Formula	Symmetry	Case	Theory	Remark	Effective mass of electrons [m_0]
MnCl2	C2/m	+4.5% shear strain between [010] and [100]	rev-vdW-DF2	doubtful	2.26